Relaxed structures from a DFT study of interstitial H in amorphous In-Sn oxide (In:Sn = 5:1)

They can include metastable forms and reference structures, such as a clean host or a free molecule. Learned potentials proposed many of the starting structures, and made any amorphous part.

A periodic cell (HIn50O95Sn10, charge +1), relaxed in HSE06:
156
Lattice="12.5885 0 0 0 12.5885 0 0 0 12.5885" pbc="T T T"
In 7.852 7.549 0.042
O 3.357 8.056 0.048
In 7.108 4.325 0.236
In 1.261 7.129 0.304
Sn 10.642 5.795 0.381
In 4.422 6.187 0.369
O 2.354 2.508 0.639
In 0.216 3.301 0.571
O 10.672 3.655 0.624
O 6.444 6.195 0.77
O 0.906 9.294 0.845
O 3.697 11.634 0.84
In 4.331 9.565 1.028
O 6.871 0.071 1.115
O 4.591 4.119 1.137
In 11.295 9.153 1.064
O 10.17 11.069 1.144
In 1.913 0.484 1.273
O 12.064 7.003 1.492
In 8.02 10.754 1.524
O 2.55 6.091 1.601
In 11.036 0.221 1.933
O 0.078 1.534 1.851
O 9.432 1.578 1.929
O 8.259 8.458 2.001
O 5.942 10.23 2.203
In 2.814 4.007 2.259
In 5.073 12.189 2.312
O 7.406 3.751 2.38
O 10.099 5.612 2.382
O 0.586 4.277 2.457
In 7.559 1.314 2.748
In 9.531 3.612 2.716
O 5.095 6.978 2.726
O 3.322 9.171 2.924
In 1.272 9.843 2.917
O 1.62 11.918 2.894
O 11.779 9.456 3.083
In 6.487 8.378 3.158
In 6.051 5.113 3.342
O 5.588 1.294 3.387
In 12.389 6.028 3.404
O 7.935 11.751 3.383
In 3.154 7.026 3.479
In 9.342 7.146 3.543
O 2.551 2.527 3.727
In 0.399 2.586 3.842
O 3.851 5.012 3.841
O 10.993 12.143 3.872
O 10.869 2.68 4.035
O 1.161 7.491 3.963
O 7.39 6.699 4.282
O 4.158 11.863 4.378
O 9.069 8.858 4.711
In 10.793 10.221 4.754
O 7.965 1.552 4.945
O 8.837 4.255 4.875
O 10.877 6.351 4.851
In 2.204 12.5 4.872
O 6.031 9.326 4.963
In 3.969 9.834 4.981
O 1.793 10.296 5.037
In 9.964 0.788 5.121
In 7.64 10.719 5.135
O 0.597 1.061 5.187
O 5.889 4.028 5.173
In 3.733 3.496 5.269
O 0.205 4.299 5.28
In 5.434 0.721 5.384
O 3.384 7.789 5.537
In 10.687 3.984 5.78
In 1.269 8.457 5.902
Sn 7.528 3.232 5.998
O 9.449 11.439 5.952
O 3.802 1.671 6.232
In 7.779 7.595 6.18
O 11.764 9.015 6.202
H 0.195 11.288 6.268
O 6.353 11.865 6.504
O 10.815 1.938 6.646
O 2.908 4.859 6.648
In 11.125 7.109 6.839
O 12.01 11.592 6.762
In 4.154 6.55 7.003
O 0.669 6.706 6.97
O 7.839 9.497 7.019
Sn 0.951 4.637 7.127
O 3.97 10.123 7.146
In 0.112 1.04 7.196
O 1.998 12.473 7.263
O 6.307 2.35 7.359
O 9.178 6.634 7.441
O 6.038 7.461 7.36
O 8.863 3.588 7.53
O 1.27 2.739 7.717
O 11.385 4.835 7.657
In 5.884 9.742 7.693
O 1.44 9.364 7.953
In 8.886 11.072 7.972
O 8.538 0.492 8.064
In 3.051 1.641 8.305
In 12.013 10.177 8.316
In 6.434 0.349 8.396
Sn 2.657 11.001 8.426
O 4.998 5.229 8.471
In 9.888 1.863 8.564
Sn 9.399 5.069 8.82
O 3.077 7.073 8.824
O 11.587 8.135 8.811
O 4.269 12.444 8.857
In 0.979 7.413 8.982
O 11.73 0.934 9.076
O 7.066 10.943 9.097
O 1.236 5.181 9.183
In 6.073 3.515 9.264
O 7.532 5.118 9.447
O 10.151 10.382 9.401
In 6.378 6.844 9.463
O 5.466 8.894 9.607
O 3.787 3.167 9.662
Sn 3.392 5.195 9.744
O 0.629 11.287 9.66
O 6.471 1.613 9.979
O 10.13 3.356 10.013
O 10.584 6.025 10.111
O 2.253 0.907 10.151
In 12.105 4.423 10.226
In 10.197 8.24 10.405
O 3.04 10.378 10.394
O 7.974 8.072 10.455
In 3.667 8.337 10.566
Sn 0.328 0.691 10.68
O 4.734 6.517 10.804
O 1.377 8.04 10.922
Sn 6.756 9.937 10.855
In 3.81 12.331 11.091
O 8.721 0.395 11.177
O 0.182 2.689 11.175
O 5.668 4.013 11.3
O 5.803 11.648 11.349
In 0.978 10.152 11.459
In 10.044 11.395 11.486
O 2.865 4.851 11.64
O 11.458 9.78 11.563
Sn 6.8 0.82 11.79
O 11.253 0.541 11.983
In 9.778 2.137 11.97
Sn 3.971 3.149 11.978
O 12.476 5.364 12.113
O 8.325 10.246 12.06
O 4.731 1.337 12.159
O 1.212 12.148 12.168
O 7.786 2.464 12.43
O 8.768 5.549 12.369
O 5.974 8.851 12.358
O 10.086 7.76 12.504

A periodic cell (HIn50O95Sn10, charge +1), relaxed in r2SCAN:
156
Lattice="12.5885 0 0 0 12.5885 0 0 0 12.5885" pbc="T T T"
O 8.654 5.596 0.016
In 7.786 7.583 0.031
O 3.377 8.031 0.036
Sn 10.62 5.87 0.302
In 4.362 6.093 0.257
In 1.316 7.094 0.29
In 6.941 4.379 0.391
O 2.31 2.576 0.5
In 0.257 3.356 0.549
O 10.675 3.72 0.524
O 0.96 9.277 0.842
O 3.711 11.623 0.904
O 6.304 6.365 0.963
In 11.347 9.145 0.961
In 4.357 9.573 0.977
O 6.856 0.113 1.069
O 4.621 4.03 1.077
O 10.209 10.989 1.14
In 1.932 0.569 1.468
O 12.065 7.104 1.487
In 8.022 10.733 1.511
O 2.613 6.008 1.605
In 11.068 0.199 1.805
O 0.001 1.593 1.803
O 9.449 1.551 1.756
O 8.254 8.488 1.992
O 5.968 10.154 2.204
In 2.901 3.786 2.265
In 5.13 12.18 2.348
O 7.558 3.713 2.438
O 10.212 5.65 2.395
In 9.69 3.587 2.451
O 0.599 4.244 2.475
In 7.58 1.334 2.736
O 3.495 8.956 2.902
In 1.429 9.672 2.898
O 1.347 11.758 2.856
H 11.584 10.589 2.972
In 6.401 8.204 3.081
O 11.783 9.637 3.101
O 2.419 1.889 3.223
O 7.854 11.799 3.3
O 5.6 1.311 3.436
In 12.426 5.986 3.386
O 5.22 6.553 3.423
In 3.161 6.814 3.541
In 9.56 7.377 3.463
In 6.686 5.083 3.745
In 0.397 2.545 3.811
O 10.974 12.128 3.794
O 1.149 7.548 3.887
O 10.817 2.784 3.993
O 3.116 4.733 4.083
O 7.708 6.828 4.277
O 4.074 11.81 4.308
O 9.266 8.998 4.734
O 8.081 1.652 4.832
In 2.041 12.432 4.801
O 10.908 6.324 4.882
O 6.091 9.227 4.925
In 4.03 9.767 4.957
O 1.886 10.196 4.98
In 7.613 10.71 5.032
In 10.036 0.891 5.072
In 10.884 10.437 5.135
O 0.404 1.024 5.186
O 8.635 4.406 5.243
O 0.221 4.258 5.306
In 5.261 0.663 5.412
O 5.881 4.124 5.389
In 3.866 3.554 5.54
O 3.359 7.704 5.55
In 10.659 4.112 5.694
O 9.262 11.643 5.831
In 1.313 8.428 5.932
O 3.488 1.638 6.101
Sn 7.49 3.058 6.152
In 7.91 7.674 6.179
O 11.849 8.959 6.228
O 6.254 11.74 6.445
O 10.677 2.11 6.686
In 11.126 7.098 6.893
O 11.531 11.609 6.933
O 6.03 1.981 7.004
O 2.995 4.805 7.001
O 0.671 6.645 6.965
In 4.282 6.576 6.994
O 7.959 9.562 7
O 3.977 10.035 7.12
In 12.547 0.904 7.217
Sn 0.964 4.586 7.159
O 1.876 12.401 7.234
O 6.13 7.524 7.33
O 9.164 6.719 7.588
In 5.958 9.801 7.62
O 1.134 2.673 7.747
O 11.191 4.872 7.692
In 9.009 11.207 7.891
O 8.447 0.592 7.975
O 8.284 3.519 7.991
O 1.458 9.348 7.996
In 2.962 1.632 8.277
In 12.052 10.215 8.335
In 6.355 0.312 8.374
O 5.214 5.222 8.449
Sn 2.699 10.984 8.381
In 9.815 1.875 8.649
O 3.124 7.064 8.777
O 11.603 8.137 8.822
O 4.208 12.45 8.784
Sn 9.394 5.109 8.909
In 0.997 7.392 8.992
O 7.142 11.001 9.051
O 11.65 0.938 9.151
O 1.185 5.181 9.182
In 6.365 3.666 9.405
In 6.449 6.967 9.433
O 10.113 10.394 9.43
O 5.472 8.976 9.547
O 3.771 3.182 9.632
Sn 3.482 5.197 9.626
O 0.639 11.344 9.706
O 7.654 5.333 9.817
O 6.436 1.685 9.9
O 10.123 3.404 10.05
O 2.254 0.988 10.166
In 12.11 4.435 10.251
O 10.587 6.041 10.294
In 10.178 8.303 10.364
O 3.05 10.389 10.404
O 7.984 8.176 10.459
In 3.696 8.351 10.54
Sn 0.338 0.698 10.715
O 4.798 6.56 10.743
Sn 6.766 10.023 10.798
O 1.414 8.051 10.913
O 8.714 0.476 11.092
O 0.129 2.69 11.178
In 3.693 12.336 11.202
O 5.626 4.104 11.323
O 5.759 11.719 11.26
In 10.04 11.417 11.413
O 2.873 4.943 11.548
O 11.517 9.805 11.522
In 1.041 10.185 11.472
Sn 6.756 0.884 11.749
Sn 3.898 3.143 11.851
O 11.256 0.499 12.03
In 9.739 2.143 11.983
O 8.314 10.349 12.04
O 4.71 1.362 12.137
O 12.532 5.397 12.16
O 1.362 12.216 12.213
O 5.975 8.909 12.288
O 7.719 2.569 12.376
O 10.043 7.81 12.469

A periodic cell (HIn50O95Sn10, charge +1), relaxed in HSE06:
156
Lattice="12.5885 0 0 0 12.5885 0 0 0 12.5885" pbc="T T T"
In 7.795 7.577 0.041
O 3.387 8.05 0.033
In 4.356 6.102 0.258
In 1.305 7.099 0.291
In 6.962 4.378 0.356
Sn 10.612 5.858 0.361
O 2.289 2.584 0.475
In 0.227 3.333 0.553
O 10.653 3.7 0.553
O 0.94 9.259 0.835
O 6.311 6.323 0.886
O 3.714 11.621 0.914
In 11.335 9.139 0.966
In 4.365 9.579 0.988
O 6.829 0.119 1.091
O 4.588 4.035 1.059
O 10.207 10.994 1.145
In 1.908 0.566 1.453
O 12.061 7.087 1.507
In 8.011 10.731 1.514
O 2.605 6.036 1.597
In 11.036 0.199 1.823
O 9.429 1.545 1.784
O 12.571 1.567 1.796
O 8.247 8.468 2.008
In 2.884 3.789 2.246
O 5.961 10.174 2.222
O 7.541 3.74 2.426
O 10.17 5.642 2.404
In 5.102 12.182 2.361
In 9.661 3.575 2.487
O 0.601 4.24 2.469
In 7.585 1.282 2.763
O 1.359 11.73 2.83
O 3.486 8.973 2.905
In 1.423 9.65 2.885
H 11.587 10.583 2.984
In 6.427 8.258 3.122
O 11.782 9.632 3.088
O 2.408 1.895 3.169
O 5.231 6.611 3.322
O 7.904 11.762 3.312
In 12.448 5.988 3.381
O 5.625 1.255 3.481
In 3.178 6.824 3.532
In 9.537 7.338 3.512
In 6.636 5.112 3.686
In 0.414 2.536 3.8
O 10.981 12.105 3.808
O 1.173 7.533 3.889
O 10.851 2.77 3.976
O 3.206 4.739 4.041
O 7.674 6.822 4.316
O 4.04 11.818 4.346
O 8.138 1.652 4.817
O 9.255 8.975 4.758
In 1.996 12.358 4.775
O 10.943 6.321 4.858
O 6.085 9.265 4.937
In 4.022 9.768 4.964
O 1.88 10.169 4.968
In 10.059 0.865 5.077
In 10.876 10.414 5.147
In 7.613 10.74 5.068
O 0.451 1.026 5.176
O 8.7 4.377 5.191
O 0.251 4.25 5.308
O 5.92 4.134 5.351
In 5.22 0.668 5.452
In 3.898 3.614 5.56
O 3.371 7.707 5.551
In 10.699 4.088 5.673
In 1.31 8.416 5.931
O 9.282 11.626 5.878
Sn 7.525 3.075 6.102
O 3.534 1.724 6.159
In 7.89 7.688 6.204
O 11.852 8.931 6.203
O 6.251 11.759 6.464
O 10.713 2.083 6.66
In 11.137 7.088 6.877
O 11.611 11.587 6.891
O 6.106 1.983 6.976
O 2.981 4.854 6.976
O 0.672 6.649 6.977
In 4.255 6.618 7.041
O 7.925 9.573 7.014
O 3.982 10.035 7.128
In 12.583 0.895 7.201
Sn 0.964 4.59 7.167
O 1.906 12.402 7.234
O 6.117 7.53 7.365
O 9.179 6.711 7.539
O 11.195 4.863 7.643
O 1.145 2.681 7.732
In 5.945 9.82 7.655
O 8.326 3.522 7.937
In 8.98 11.188 7.93
O 1.46 9.359 7.993
O 8.484 0.57 8.055
In 2.955 1.643 8.289
In 12.054 10.225 8.336
In 6.382 0.338 8.377
Sn 2.707 10.989 8.377
O 5.184 5.21 8.459
In 9.86 1.892 8.607
O 3.103 7.063 8.808
O 11.604 8.162 8.814
O 4.217 12.458 8.782
Sn 9.402 5.104 8.858
In 0.98 7.399 8.999
O 11.68 0.954 9.121
O 7.119 11.005 9.075
O 1.155 5.187 9.184
In 6.37 3.674 9.404
O 10.113 10.394 9.437
In 6.445 6.976 9.46
O 5.469 8.985 9.58
O 3.716 3.195 9.66
Sn 3.486 5.206 9.651
O 7.653 5.334 9.742
O 0.6 11.337 9.728
O 6.443 1.7 9.903
O 10.121 3.402 10.026
O 2.234 0.954 10.145
O 10.589 6.047 10.203
In 12.09 4.443 10.267
In 10.187 8.285 10.369
O 3.035 10.398 10.385
O 7.985 8.176 10.478
In 3.682 8.361 10.548
Sn 0.325 0.697 10.708
O 4.793 6.575 10.739
Sn 6.76 10.028 10.825
O 1.405 8.054 10.919
O 8.687 0.453 11.165
O 0.107 2.689 11.18
In 3.697 12.342 11.173
O 5.619 4.1 11.31
O 5.755 11.723 11.277
In 10.03 11.409 11.428
O 11.498 9.799 11.537
In 1.018 10.19 11.474
O 2.879 4.968 11.555
Sn 6.742 0.887 11.763
Sn 3.888 3.155 11.854
O 11.239 0.501 12
In 9.726 2.138 11.977
O 4.696 1.371 12.103
O 8.308 10.345 12.057
O 12.482 5.394 12.17
O 1.348 12.217 12.207
O 5.995 8.923 12.323
O 7.715 2.567 12.368
O 10.061 7.79 12.474
O 8.673 5.597 12.566

A periodic cell (HIn50O95Sn10, charge -1), relaxed in r2SCAN:
156
Lattice="12.5885 0 0 0 12.5885 0 0 0 12.5885" pbc="T T T"
O 8.665 5.606 0.026
In 7.807 7.613 0.043
O 3.372 8.025 0.04
In 4.39 6.103 0.236
Sn 10.649 5.878 0.266
In 1.347 7.064 0.261
In 6.951 4.399 0.416
O 2.322 2.58 0.46
In 0.278 3.348 0.504
O 10.693 3.732 0.519
O 0.962 9.259 0.863
O 3.684 11.669 0.939
O 6.317 6.391 0.958
In 11.325 9.167 1.036
In 4.301 9.594 1.006
O 6.84 0.162 1.101
O 4.654 4.02 1.061
O 10.165 11.049 1.143
O 12.136 7.021 1.382
In 1.918 0.511 1.457
In 7.998 10.764 1.542
O 2.667 5.98 1.582
O 0.013 1.595 1.773
O 9.481 1.568 1.768
In 11.109 0.167 1.87
O 8.257 8.556 1.985
In 2.925 3.76 2.237
O 5.929 10.182 2.196
In 9.728 3.631 2.447
O 0.622 4.251 2.44
O 10.244 5.714 2.394
In 5.128 12.215 2.369
O 7.594 3.734 2.462
In 7.612 1.356 2.77
O 1.183 11.68 2.809
O 3.435 8.951 2.89
In 1.238 9.56 2.933
O 2.438 1.844 3.144
In 6.45 8.222 3.09
O 11.455 9.137 3.138
In 12.398 6.003 3.334
O 7.816 11.822 3.33
O 5.619 1.332 3.478
O 5.289 6.555 3.47
In 3.214 6.8 3.506
In 9.741 7.598 3.461
In 0.414 2.582 3.767
In 6.83 5.131 3.815
O 10.983 12.196 3.833
O 1.197 7.476 3.864
O 10.837 2.836 3.997
O 3.137 4.718 4.05
O 7.827 6.895 4.235
O 3.999 11.846 4.296
In 1.921 12.332 4.75
O 9.173 9.061 4.832
O 8.12 1.675 4.856
O 10.921 6.312 4.906
O 6.048 9.276 4.879
In 4.005 9.779 4.892
O 1.856 10.16 4.935
In 10.91 10.417 4.992
In 7.607 10.749 5.082
In 10.053 0.875 5.152
O 0.488 1.122 5.164
O 0.246 4.262 5.306
O 8.628 4.435 5.265
In 5.19 0.682 5.433
O 5.918 4.169 5.417
In 3.909 3.62 5.545
O 3.383 7.696 5.529
In 10.677 4.163 5.686
In 1.363 8.378 5.928
O 9.304 11.63 5.865
O 11.945 8.915 6.049
O 3.514 1.738 6.147
Sn 7.503 3.066 6.168
In 7.922 7.71 6.169
O 6.198 11.78 6.451
O 10.691 2.152 6.701
O 11.803 11.648 6.689
In 11.116 7.19 6.879
O 6.063 1.988 7.031
O 2.994 4.841 6.995
O 0.657 6.64 6.983
In 4.294 6.584 6.992
O 7.755 9.584 6.988
O 3.887 10.052 7.085
In 0.007 0.947 7.183
Sn 0.962 4.599 7.157
O 1.94 12.451 7.205
O 6.131 7.492 7.323
H 10.197 9.647 7.39
O 9.171 6.715 7.573
In 5.838 9.841 7.635
O 11.21 4.867 7.725
O 1.142 2.701 7.782
In 9.008 11.04 7.923
O 8.511 0.48 8.034
O 8.303 3.502 8.003
O 1.415 9.345 7.964
In 11.949 10.24 8.196
In 2.987 1.633 8.271
In 6.405 0.308 8.377
Sn 2.613 10.994 8.391
O 5.205 5.198 8.451
In 9.822 1.849 8.654
O 3.132 7.083 8.768
O 11.614 8.147 8.838
O 4.224 12.425 8.807
Sn 9.417 5.118 8.91
In 0.996 7.415 8.987
O 11.659 0.903 9.104
O 7.111 10.988 9.075
O 1.218 5.19 9.183
In 6.382 3.669 9.403
In 6.459 6.979 9.421
O 5.452 8.975 9.544
O 3.753 3.181 9.648
Sn 3.469 5.203 9.61
O 10.086 10.463 9.634
O 0.62 11.295 9.637
O 7.664 5.342 9.794
O 6.457 1.687 9.904
O 2.233 0.941 10.116
O 10.125 3.39 10.052
In 12.116 4.41 10.204
O 10.589 6.046 10.318
In 10.204 8.368 10.396
O 3.031 10.386 10.41
O 7.973 8.186 10.47
In 3.701 8.356 10.554
Sn 0.319 0.672 10.683
O 4.808 6.564 10.726
Sn 6.746 10.023 10.818
O 1.432 8.049 10.907
O 0.153 2.667 11.13
O 8.688 0.481 11.169
In 3.702 12.34 11.156
O 5.646 4.114 11.317
O 5.755 11.723 11.303
O 2.892 4.968 11.543
In 1.018 10.169 11.466
In 10.017 11.43 11.51
O 11.542 9.801 11.616
Sn 6.747 0.902 11.771
Sn 3.911 3.159 11.839
O 11.266 0.517 12.014
In 9.735 2.134 12.034
O 4.702 1.368 12.109
O 12.559 5.343 12.092
O 8.267 10.328 12.09
O 1.355 12.199 12.178
O 5.908 8.91 12.279
O 7.711 2.591 12.398
O 10.041 7.824 12.484

A periodic cell (HIn50O95Sn10, charge -1), relaxed in HSE06:
156
Lattice="12.5885 0 0 0 12.5885 0 0 0 12.5885" pbc="T T T"
O 8.681 5.605 0.011
O 3.379 8.049 0.035
In 7.816 7.607 0.055
In 4.381 6.112 0.226
Sn 10.645 5.867 0.321
In 1.346 7.079 0.264
O 2.299 2.597 0.429
In 6.955 4.402 0.395
In 0.25 3.322 0.501
O 10.671 3.705 0.533
O 6.315 6.362 0.882
O 0.949 9.249 0.867
O 4.624 4.023 1.037
In 11.319 9.161 1.042
In 4.318 9.603 1.015
O 3.675 11.664 0.973
O 6.797 0.174 1.132
O 10.165 11.056 1.146
In 1.899 0.494 1.442
O 12.15 7.002 1.393
O 2.669 6.009 1.575
In 7.986 10.76 1.553
O 9.454 1.56 1.79
O 12.582 1.563 1.761
In 11.069 0.169 1.892
O 8.244 8.544 1.995
In 2.908 3.766 2.21
O 5.927 10.199 2.224
O 0.622 4.242 2.428
O 10.232 5.707 2.399
In 5.093 12.213 2.397
In 9.705 3.62 2.458
O 7.585 3.762 2.455
In 7.605 1.316 2.793
O 1.204 11.647 2.801
O 3.451 8.953 2.898
In 1.278 9.538 2.916
O 2.427 1.855 3.081
In 6.471 8.264 3.136
O 11.406 9.102 3.129
In 12.414 6.003 3.321
O 7.873 11.797 3.343
O 5.319 6.587 3.415
O 5.636 1.275 3.533
In 3.242 6.801 3.501
In 9.746 7.603 3.493
In 0.428 2.571 3.748
In 6.84 5.156 3.805
O 11.001 12.181 3.847
O 1.219 7.469 3.853
O 10.864 2.837 3.97
O 3.196 4.718 4.011
O 7.827 6.909 4.273
O 3.97 11.844 4.344
In 1.88 12.263 4.742
O 8.161 1.684 4.841
O 10.95 6.308 4.881
O 9.158 9.072 4.854
O 6.05 9.309 4.902
In 4.005 9.773 4.918
O 1.857 10.122 4.926
In 10.899 10.407 5.013
In 10.061 0.86 5.142
In 7.618 10.773 5.116
O 0.546 1.128 5.15
O 8.658 4.415 5.223
O 0.266 4.253 5.304
O 5.945 4.167 5.391
In 5.157 0.675 5.48
O 3.391 7.692 5.534
In 3.929 3.667 5.55
In 10.7 4.155 5.651
In 1.35 8.356 5.916
O 9.317 11.641 5.902
O 11.934 8.884 6.03
Sn 7.524 3.074 6.134
O 3.561 1.808 6.198
In 7.912 7.735 6.196
O 6.205 11.795 6.477
O 11.877 11.623 6.648
O 10.72 2.132 6.663
In 11.128 7.166 6.87
O 6.127 1.978 7.016
O 2.981 4.881 6.963
O 0.659 6.638 6.989
In 4.275 6.618 7.035
O 7.745 9.599 7.017
O 3.899 10.056 7.107
In 0.035 0.937 7.155
Sn 0.964 4.599 7.154
O 1.966 12.451 7.202
O 6.124 7.493 7.357
H 10.224 9.695 7.399
O 9.183 6.717 7.533
O 11.197 4.863 7.664
In 5.839 9.871 7.675
O 1.149 2.704 7.756
O 1.42 9.34 7.947
O 8.337 3.505 7.957
In 9.006 11.032 7.964
O 8.553 0.464 8.122
In 11.956 10.238 8.181
In 2.973 1.643 8.278
In 6.445 0.331 8.388
Sn 2.602 10.991 8.386
O 5.172 5.179 8.458
In 9.871 1.872 8.604
O 3.113 7.078 8.794
O 11.618 8.161 8.83
O 4.227 12.436 8.811
Sn 9.421 5.116 8.86
In 0.984 7.418 8.991
O 11.69 0.911 9.064
O 7.098 10.997 9.104
O 1.187 5.191 9.177
In 6.386 3.677 9.406
In 6.457 6.99 9.448
Sn 3.467 5.209 9.627
O 5.451 8.988 9.573
O 0.601 11.277 9.63
O 3.693 3.191 9.672
O 7.662 5.343 9.723
O 10.058 10.432 9.673
O 6.461 1.701 9.914
O 10.125 3.39 10.019
O 2.207 0.911 10.091
In 12.095 4.421 10.22
O 10.585 6.05 10.231
In 10.214 8.352 10.401
O 3.018 10.394 10.389
O 7.964 8.181 10.499
In 3.691 8.367 10.558
Sn 0.302 0.674 10.67
O 4.801 6.579 10.716
Sn 6.744 10.028 10.846
O 1.426 8.053 10.912
O 0.133 2.666 11.123
In 3.721 12.354 11.084
O 8.649 0.455 11.256
O 5.633 4.112 11.304
O 5.749 11.726 11.322
O 2.893 4.995 11.543
In 1 10.177 11.463
In 10.001 11.418 11.527
O 11.538 9.796 11.637
Sn 6.723 0.907 11.795
Sn 3.896 3.171 11.836
O 11.238 0.521 11.959
In 9.711 2.123 12.028
O 4.678 1.373 12.072
O 12.506 5.335 12.101
O 8.256 10.321 12.118
O 1.323 12.199 12.168
O 5.917 8.928 12.309
O 7.697 2.595 12.396
O 10.062 7.803 12.485

A periodic cell (HIn50O95Sn10, charge -1), relaxed in r2SCAN:
156
Lattice="12.5885 0 0 0 12.5885 0 0 0 12.5885" pbc="T T T"
In 7.787 7.619 0.038
O 3.349 8.02 0.037
O 8.636 5.617 0.13
In 4.372 6.102 0.244
Sn 10.642 5.87 0.274
In 1.342 7.049 0.261
O 2.327 2.587 0.503
In 0.277 3.357 0.534
O 10.681 3.723 0.501
In 6.913 4.419 0.502
O 0.928 9.276 0.854
O 3.691 11.608 0.926
O 6.269 6.472 1.017
In 11.312 9.166 1.023
In 4.322 9.539 1.027
O 6.822 0.12 1.075
O 4.647 4.023 1.089
O 10.17 11.03 1.104
O 12.137 7.027 1.392
In 1.893 0.494 1.471
In 8.014 10.739 1.52
O 2.667 5.976 1.624
O 9.465 1.554 1.738
O 12.569 1.566 1.764
In 11.074 0.145 1.851
O 8.281 8.537 1.991
O 5.955 10.101 2.216
In 2.944 3.721 2.291
In 5.147 12.141 2.349
In 9.726 3.613 2.428
O 10.286 5.688 2.42
O 7.601 3.744 2.498
O 0.631 4.218 2.471
In 7.562 1.367 2.712
O 1.205 11.656 2.824
O 3.444 8.888 2.909
In 1.255 9.542 2.935
In 6.477 8.122 3.107
O 2.393 1.78 3.163
O 11.477 9.143 3.158
In 12.404 5.977 3.343
O 7.797 11.809 3.297
O 5.558 1.303 3.41
In 9.777 7.607 3.474
O 5.34 6.478 3.641
In 3.241 6.731 3.564
In 0.394 2.541 3.792
O 10.907 12.178 3.821
O 1.192 7.455 3.9
O 10.824 2.82 3.987
In 6.952 5.052 4.02
O 3.149 4.639 4.118
O 7.911 6.871 4.292
O 4.026 11.752 4.255
In 1.995 12.381 4.735
O 8.045 1.65 4.76
O 9.188 9.104 4.822
O 10.923 6.312 4.928
O 6.112 9.228 4.925
In 4.022 9.71 4.901
O 1.842 10.147 4.95
In 10.92 10.438 5.002
In 9.989 0.924 5.093
O 0.391 1.005 5.128
In 7.632 10.748 5.054
O 0.229 4.245 5.313
In 5.158 0.636 5.365
O 8.613 4.277 5.394
O 5.976 4.092 5.531
In 3.999 3.525 5.609
O 3.36 7.679 5.558
In 10.666 4.134 5.71
In 1.303 8.392 5.932
O 9.283 11.675 5.89
O 3.369 1.607 5.974
In 7.967 7.771 6.198
O 11.827 8.948 6.221
Sn 7.517 2.821 6.34
O 6.22 11.773 6.407
O 10.698 2.133 6.678
In 11.135 7.076 6.928
O 11.619 11.602 6.858
O 5.739 2.02 6.998
O 3.077 4.824 7.006
O 0.695 6.623 6.965
In 4.35 6.586 6.985
Sn 1.054 4.588 7.12
O 7.941 9.642 7.087
O 3.963 10.024 7.071
In 0.004 0.91 7.155
O 1.89 12.375 7.194
O 6.168 7.554 7.33
O 8.188 1.107 7.511
In 5.945 9.879 7.595
O 1.24 2.683 7.65
O 11.156 4.883 7.749
O 9.162 6.78 7.653
In 8.999 11.343 7.927
O 1.449 9.341 7.985
O 8.173 3.666 8.097
In 2.998 1.617 8.231
In 6.281 0.409 8.333
In 12.01 10.181 8.276
Sn 2.694 10.97 8.344
O 5.255 5.25 8.49
In 9.825 1.797 8.629
O 4.21 12.431 8.718
O 3.155 7.083 8.772
O 11.645 8.08 8.836
Sn 9.374 5.128 8.95
In 1.031 7.376 8.996
O 11.85 1.194 9.066
O 7.152 11.174 9.057
H 9.761 12.561 9.094
O 1.21 5.159 9.16
In 6.476 7.022 9.426
O 10.077 10.241 9.409
In 6.436 3.744 9.496
O 5.483 9.059 9.508
Sn 3.511 5.219 9.623
O 3.746 3.198 9.663
O 0.537 11.33 9.709
O 6.46 1.727 9.912
O 10.096 3.354 10.046
O 7.687 5.434 9.956
O 2.275 0.931 10.102
In 12.105 4.368 10.198
O 10.576 6.015 10.365
In 10.183 8.281 10.366
O 3.015 10.397 10.367
O 7.959 8.219 10.484
In 3.73 8.394 10.556
Sn 0.352 0.701 10.668
O 4.823 6.613 10.74
Sn 6.75 10.083 10.785
O 1.424 8.059 10.909
O 8.642 0.454 11.227
O 0.214 2.685 11.175
In 3.643 12.323 11.241
O 5.711 11.75 11.256
O 5.617 4.163 11.371
In 10.021 11.399 11.374
O 2.889 4.997 11.55
In 0.99 10.17 11.463
O 11.491 9.799 11.564
Sn 6.709 0.914 11.769
O 11.252 0.489 11.912
Sn 3.888 3.167 11.852
In 9.701 2.12 12.021
O 8.284 10.348 12.044
O 4.679 1.377 12.128
O 12.555 5.343 12.097
O 5.892 8.959 12.235
O 1.4 12.211 12.176
O 7.67 2.607 12.424
O 10.039 7.811 12.478
